We ran HSE12s on AgGePSe (space group R3m) and found that its DOS within ~0.2 eV of EF is 0.052 states/eV per atom.
When Zr2TiNi (space group P4/mmm, #123) is calculated with DFT (r2SCAN), the DOS within ~0.2 eV of EF is 1.011 states/eV per atom, the average electron speed at the Fermi level is 2.814 10⁵ m/s, the Voigt–Reuss–Hill shear modulus is 43.17 GPa, the Hill-averaged Young's modulus is 115.6 GPa, the single-crystal elastic constant C11 is 197.6 GPa and the single-crystal elastic constant C12 is 70.58 GPa.
When MgZrRuRh (space group P4mm, #99) is calculated with DFT-PBEsol, the DOS within ~0.2 eV of EF is 0.423 states/eV per atom, the average electron speed at the Fermi level is 5.338 10⁵ m/s, the Voigt–Reuss–Hill shear modulus is 71.64 GPa, the Hill-averaged Young's modulus is 186.1 GPa, the single-crystal elastic constant C11 is 272.2 GPa and the single-crystal elastic constant C12 is 114.7 GPa.
When Zr4AlGe (space group I422, #97) is calculated with hybrid DFT (HSE06), the DOS within ~0.2 eV of EF is 0.558 states/eV per atom, the Voigt–Reuss–Hill shear modulus is 78.57 GPa, the Hill-averaged Young's modulus is 192.4 GPa, the single-crystal elastic constant C11 is 188.8 GPa, the single-crystal elastic constant C12 is 67.48 GPa and the single-crystal elastic constant C13 is 76.28 GPa.
When FeMn2Pt (space group P4/mmm, #123) is calculated with PBEsol+SOC (remark: doubtful), the DOS within ~0.2 eV of EF is 1.498 states/eV per atom, the largest atomic spin magnetic moment is 1.306 Bohr magnetons and the largest magnitude of the atomic orbital moment μL is 0.069 Bohr magnetons.
When AuCoPd2As2 (space group P-4m2, #115) is calculated with DFT-PBEsol, the DOS within ~0.2 eV of EF is 0.654 states/eV per atom, the spin polarization ratio near the Fermi energy is 1.26 % and the largest atomic spin magnetic moment is 1.158 Bohr magnetons.
When NbAu2 (space group P6/mmm, #191) is calculated with DFT (r2SCAN), the DOS within ~0.2 eV of EF is 0.303 states/eV per atom and the average electron speed at the Fermi level is 6.264 10⁵ m/s.
We ran DFT-PBEsol on TiCo3Zn2 (space group P4/mmm, #123) and found that its DOS within ~0.2 eV of EF is 0.627 states/eV per atom, its Voigt–Reuss–Hill shear modulus is 87.31 GPa, its Hill-averaged Young's modulus is 227.5 GPa, its single-crystal elastic constant C11 is 268.7 GPa, its single-crystal elastic constant C12 is 167.4 GPa and its single-crystal elastic constant C13 is 145.5 GPa.
When NbNi6Ga (space group P-6m2, #187) is calculated with r²SCAN+rVV10, the DOS within ~0.2 eV of EF is 0.448 states/eV per atom.
We ran hybrid DFT (HSE06) on La2Pd2GeAs (space group P-6m2) (at 1 GPa) and found that its DOS within ~0.2 eV of EF is 0.450 states/eV per atom.
We ran DFT-PBEsol on Ti2Pd2Au2InAl (space group P-4m2, #115) and found that its DOS within ~0.2 eV of EF is 0.578 states/eV per atom, its Voigt–Reuss–Hill shear modulus is 34.56 GPa, its Hill-averaged Young's modulus is 96.62 GPa, its single-crystal elastic constant C11 is 228.9 GPa, its single-crystal elastic constant C12 is 87.85 GPa and its single-crystal elastic constant C13 is 153.0 GPa.
When Ga4In (space group C2/m) is calculated with DFT (r2SCAN), the DOS within ~0.2 eV of EF is 0.307 states/eV per atom, the direction-averaged Drude plasma frequency is 6.745 eV and the direction-averaged resistivity scaling figure of merit (ρ0λ) is 12.66 10⁻¹⁶ Ω m².